At the PBEsol level, ZrPd2Ga [P63/mmc] shows a bulk resistivity at room temperature of 26.0 uOhm cm.